{"compound": "rhombohedral CaTi(BO3)2", "space_group": "R-3", "method": "r2SCAN with independent particles and HSE06's gap, at long wavelengths", "Δn(ω→0) in the IPA": 0.106, "long-wavelength refractive index (IPA)": 1.89}